CsKAg2O2 (space group Immm) / WC (remark: doubtful: it includes the strain energy of another functional's geometry) / energy of mixing from CsAgO and KAgO in the I4/mmm structure 17.45 meV/atom